{"formula": "Ru2ZnSi(110)", "sg": "P4/mmm, tetragonal", "case": "6.2 Å film", "xc": "PBEsol", "surface energy σ [J m-2]": 2.2}
{"formula": "GeSb2Se4", "sg": "R3m, rhombohedral", "xc": "rev-vdW-DF2", "remark": "doubtful: the gap is so narrow that the bands may be inverted", "average electron effective mass [m_0]": 0.17}